## dissociation of surface-bound SiCl3N(C(CH3)(NCH3))(CH3) into surface-bound SiCl2N(C(CH3)(NCH3))(CH3) and Cl on Ni/Si-terminated NiSi(010) (axes b < a < c)
rev-vdW-DF2 results
remark: the saddle is mainly another motion than the bond's breaking
Si-Cl distance in the transition state (breaking bond): 2.11 Å
magnitude of the transition state's imaginary frequency (rigid slab): 124 cm-1
net Bader charge on the adsorbate in the transition state: -1.44 e
zero-point correction to the forward barrier: -0.01 eV

## the reaction SiHCl3* → SiHCl2* + Cl* on Si-terminated tetragonal WSi2(112) precovered with 9.6 CO per nm², 1.24 nm² cell
rev-vdW-DF2 results
remark: the layer has a lower arrangement that the search missed; the surface itself rearranges; counts from the reactant's rearranged layer; the top may be too high, as its layer is in a higher form than the reactant's; the search may have missed a lower arrangement of the layer; may include a further rebuilding of the surface; the layer is metastable
Si-Cl distance in the transition state (breaking bond): 2.55 Å
magnitude of the transition state's imaginary frequency (rigid slab): 70 cm-1
net Bader charge on the adsorbate in the transition state: -0.54 e
zero-point correction to the forward barrier: -0.05 eV